the learned potential PET-MAD, at its own relaxed structure and not DFT's predicts that RbIO4 (rubidium periodate) (I4_1/a, No. 88) has an equilibrium volume predicted by a machine-learned interatomic potential of 19.07 Å³/atom, a formation energy ΔE_f predicted by a machine-learned interatomic potential (MLIP) for its own relaxed structure of -0.677 eV atom⁻¹ and a MLIP hull distance at the MLIP-optimized geometry of 121 meV atom⁻¹.
the learned potential PET-OMATPES, at its own relaxed structure and not DFT's gives Li2V2O5 (Pmma, No. 51) an equilibrium volume predicted by a machine-learned interatomic potential of 10.83 Å³/atom, a formation energy ΔE_f predicted by a machine-learned interatomic potential (MLIP) for its own relaxed structure of -2.439 eV atom⁻¹ and a MLIP hull distance at the MLIP-optimized geometry of 138 meV atom⁻¹.